First-principles data

Q: What does revPBE0 give for ordered Mg₀.₂₅Cd₀.₇₅Se₀.₅Te₀.₅ (Cmm2, orthorhombic)?
A: The calculated band gap is 2.45 eV.

Q: What does r2SCAN give for MgZn₅Se₂Te₄ (P3m1, trigonal)?
A: The D_calc is 5.168 g/cm3, the average nearest-neighbor distance ⟨d_NN⟩ is 2.562 angstrom, the a-axis length is 4.251 angstrom, the lattice constant c is 20.93 angstrom and the avg. NN distance at the Mg site (4 neighbors) is 2.638 angstrom.